Simulation summary

tetragonal Co2MoNi in #139 was studied in MACE-MPA-0 (machine-learned potential), where its lowest optical phonon at the zone centre (negative if imaginary) equals 163.0 cm⁻¹.
Within vdW-DF2, monoclinic LaMoO4 in #15 (remark: doubtful: it includes the strain energy of another functional's geometry) is found to have a formation energy of -3.04 eV/atom.
orthorhombic AuCsTe3U in #63 was studied in r2SCAN, where its net magnetic moment equals 0.33 μB/atom.
Within SevenNet-0 (machine-learned potential), cubic GdZn2 in #227 (remark: not the ground state) is found to have a volume of 19.5 Å³/atom.
Au3AgPb4 in R3m was studied in LDA, where its density of states within about 0.2 eV of the Fermi level equals 0.401 states/eV per atom.
cubic ordered Sn0.5Si0.5C2P4 in #215 was studied in r2SCAN, where its volume equals 59.7 Å³/atom.
WCo2Ni in P4/mmm was studied in PBEsol, where its mean Fermi velocity equals 2.391 10⁵ m/s, its shear modulus (Hill average) equals 148.4 GPa, its Young's modulus (Hill average) equals 381.7 GPa, its elastic constant C11 equals 443.1 GPa, its elastic constant C12 equals 208.4 GPa and its elastic constant C13 equals 233.6 GPa.
Within r2SCAN, cubic CaF6RbRh in #216 is found to have a volume of 14.0 Å³/atom.
Within HSE06, monoclinic Ca2CrO6Ta in #12 is found to have a largest spin moment on one atom of 2.819 μB.
rhombohedral ordered YTe0.5S0.5 in #160 was studied in r2SCAN, where its longitudinal speed of sound in a polycrystal equals 5.081 km/s, its transverse speed of sound in a polycrystal equals 2.956 km/s and its elastic Debye temperature equals 333.9 K.
tetragonal Au3YZr2 in #123 was studied in r2SCAN, where its density of states within about 0.2 eV of the Fermi level equals 0.992 states/eV per atom.
tetragonal InV3 in #123 was studied in HSE06 (remark: without LO-TO splitting), where its highest zone-center phonon frequency equals 302 cm-1.
Within PBEsol, orthorhombic Fe4MnNi3 in #47 (remark: doubtful) is found to have a density of 8.797 g/cm³, a mean distance to the nearest neighbour of 2.452 Å, a lattice constant a of 3.477 Å, a lattice constant b of 3.557 Å, a lattice constant c of 6.935 Å and a mean distance from the Ni site to its 12 nearest neighbours of 2.477 Å.
orthorhombic ordered LaCo2Mg0.5Zn0.5 in #38 was studied in PBEsol, where its volume equals 19.0 Å³/atom.
Within LDA, orthorhombic Al2CuNi2Pt in #38 (remark: doubtful: it includes the strain energy of another functional's geometry) is found to have a formation energy of -0.52 eV/atom.
orthorhombic AlGa3NP3 in #38 was studied in GAM, where its volume equals 18.3 Å³/atom.
orthorhombic tantalum digermanide in #70 was studied in r2SCAN, where its density equals 9.989 g/cm³, its mean distance to the nearest neighbour equals 2.652 Å, its lattice constant a equals 5.226 Å, its lattice constant b equals 9.772 Å, its lattice constant c equals 16.99 Å and its mean distance from the Ge site to its 15 nearest neighbours equals 3.148 Å. In experiments on TaGe2 (CrSi2 type, P6222), the density is 11.392 g/cm³ (X-ray density).
rhombohedral BrHN2Pb4 in #166 was studied in HSE06, where its calculated band gap equals 0.00 eV.
rhombohedral BiGaSe2 in #166 (using the GaBiTe2 cell parameters) was studied in r2SCAN, where its calculated smallest direct gap equals 0.305 eV.
tetragonal BaCuGe2Zn in #119 was studied in PBEsol, where its volume equals 20.0 Å³/atom.
orthorhombic AsBGaP in #25 was studied in PBEsol, where its volume equals 16.6 Å³/atom.
Within r2SCAN, tetragonal Br5ClCs2Sn in #107 is found to have a formation energy of -1.61 eV/atom.
CSi5 in R32 was studied in PBEsol0, where its calculated band gap equals 1.43 eV.
Within PET-MAD-S 1.6 (machine-learned potential), tetragonal Pd2Si2Sr in #129 is found to have a bulk modulus of 98 GPa.
Within SCAN, orthorhombic Co3RhRu2 in #25 is found to have a net magnetic moment of 1.14 μB/atom.
AgNCO in Cm was studied in SevenNet-l3i5 (machine-learned potential) (remark: doubtful: it includes the strain energy of another functional's geometry), where its energy relative to the P21/m order equals 41.35 meV/atom.
Within PET-MAD-S 1.6 (machine-learned potential), rhombohedral AlAs3Ga4N2 in #160 (+2% (0001) biaxial strain) is found to have an energy relative to the unstrained cell of 7.984 meV/atom and a mean in-plane stress, positive in tension of 3.536 GPa.
Within r²SCAN+rVV10, trigonal Al2CoCu3Hf2 in #156 (uniaxial strain ε = +1.6% along [11-20]) is found to have a density of states within about 0.2 eV of the Fermi level of 0.484 states/eV per atom, an energy relative to the unstrained cell of 2.560 meV/atom and a uniaxial stress, positive in tension of 3.447 GPa.
Within r²SCAN+D3(BJ), monoclinic C16H6S6 in #15 (external pressure of 6 GPa) is found to have a hole mass (harmonic mean over directions) of 0.822 m_e.
monoclinic Ag3P11 in #8 (external pressure of 3 GPa) was studied in LDA, where its mean electron effective mass equals 0.46 m_e.
trigonal Cu2Mg3P4Zn2 in #164 was studied in PBEsol, where its density of states within about 0.4 eV of the Fermi level equals 0.076 states/eV per atom.
Within PET-OMat-S (machine-learned potential), GaAl4N2P3 in R3m is found to have a bulk modulus of 97 GPa.